crystal	space group	system	functional	result
Cu₁₂Ga₃Ge	Fmm2	-	DFT-r2SCAN	crystallographic density D_x 8.875 g/cm^3; mean distance to the closest neighbouring atom 2.564 Å; unit-cell parameter a 8.369 Å; b lattice parameter 10.36 Å; unit-cell parameter c 9.014 Å; average distance d_avg from Ge to the 12 nearest atoms 2.589 Å
RhSc₂Zn	Fm3̄m	neutral Zn-on-Sc antisite (ZnSc), 32-site supercell	DFT-r2SCAN	electronic density of states near the Fermi level (within about 0.4 eV) 0.577 states/eV per atom